Y3Pd3Al [Cmcm] by DFT-r2SCAN -> formation energy -0.88 eV/atom
Cs2FeAlSe4 [C2] by r²SCAN+rVV10 -> formation energy -1.14 eV/atom
trigonal K2SnS6O21 [P-3] by DFT-r2SCAN -> formation energy -1.52 eV/atom
hexagonal Y2ScGa6 [P6/mmm] by DFT-r2SCAN -> formation energy -0.70 eV/atom